Computed values

Formula	Space group	Case	Functional	Remark	Result
KLaTi2O6	P4/mmm	(001) biaxial strain, ε = -2.4%	AM05	doubtful	hole mass (harmonic mean over directions) 1.121 m_e
MoWO6	P4mm	-3.6% uniaxial strain along [110]	GLLB-SC	doubtful: the cells may differ in a second way, such as a distortion that only some of them made, so their differences needn't come from the stated change	hole mass (harmonic mean over directions) 2.180 m_e
double perovskite Sr2AlSbO6	-	+2.25% strain along the [110] axis, no transverse cell relaxation	PBE	-	hole mass (harmonic mean over directions) 0.981 m_e; energy relative to the unstrained cell 5.212 meV/atom; uniaxial stress, positive in tension 6.333 GPa
yttrium orthotantalate	P2_1	strained +1.12% in shear between [001] and [010]	PBEsol	-	hole mass (harmonic mean over directions) 1.889 m_e; energy relative to the unstrained cell 0.368 meV/atom; shear stress 0.899 GPa
Ag2CdSiSe4	I-4	-	PBEsol	-	hole mass (harmonic mean over directions) 0.823 m_e
titanium orthosilicate	F-43m	in the unit cell of SnSiO4	PBEsol	doubtful	hole mass (harmonic mean over directions) 1.701 m_e
Mg2SiGeO6	R3	-	RPBE	doubtful	hole mass (harmonic mean over directions) 2.765 m_e
Au2AsPO8	C2	-	PBEsol	-	hole mass (harmonic mean over directions) 2.492 m_e
indium(II) selenide	-	freestanding sheet, +4.8% in-plane biaxial strain	vdW-DF-C09	doubtful	hole mass (harmonic mean over directions) 1.991 m_e
Rb3PBr6	Fm-3m	-	vdW-DF-cx	-	hole mass (harmonic mean over directions) 0.810 m_e
tetragonal bismuthyl iodide	-	-	LDA	-	hole mass (harmonic mean over directions) 0.599 m_e
TaIrO4	P2_1/c	-	r²SCAN	-	hole mass (harmonic mean over directions) 1.119 m_e
BaSrZr2O6	Pmm2	-0.75% biaxial strain in the (001) plane	LAK	doubtful	hole mass (harmonic mean over directions) 1.340 m_e
WTeO6	P4mm	-	PBE	doubtful	hole mass (harmonic mean over directions) 1.413 m_e
In2GaAlN4	Pm	ε_[010] = +1%, uniaxial	GLLB-SC	-	hole mass (harmonic mean over directions) 0.480 m_e
MoW3O8	-	sheet	PBEsol	-	hole mass (harmonic mean over directions) 0.735 m_e